| Compound | Space group | Method | R2SCAN gap with the coupling [eV] | experiment |
|---|---|---|---|---|
| orthorhombic magnesium hafnate (MgHfO3) | Cmcm, orthorhombic | r2SCAN with spin–orbit coupling | 3.73 | - |
| rhombohedral BaNb2V2O11 | R-3m, rhombohedral | r2SCAN with spin–orbit coupling | 2.58 | - |
| orthorhombic Li8Bi2Po | Immm, orthorhombic | r2SCAN with spin–orbit coupling | 0.54 | - |
| monoclinic SrLaAgTe3 | C2/m, monoclinic | r2SCAN with spin–orbit coupling | 0.84 | - |
| triclinic Sr2Te2S5 | P-1, triclinic | r2SCAN with spin–orbit coupling | 0.72 | - |
| boron trioxide-II | - | r2SCAN with spin–orbit coupling | 9.36 | B2O3 (phase not stated): band gap 9.0 eV |
| orthorhombic Ba2ZnBi2 | Cmc2_1, orthorhombic | r2SCAN with spin–orbit coupling | 0.00 | - |
| cubic Ba2MgTeO6 | Fm-3m, cubic | r2SCAN with spin–orbit coupling | 2.91 | - |
| Cd2Ge2As3P | C2 | r2SCAN with spin–orbit coupling | 0.42 | - |
| orthorhombic RaTe2O6 | Cmcm, orthorhombic | r2SCAN with spin–orbit coupling | 2.51 | - |
| Tl2U3TiO12 | R-3m | r2SCAN with spin–orbit coupling | 1.48 | - |
| NaScNb(PO4)3 | R3c | r2SCAN with spin–orbit coupling | 3.06 | - |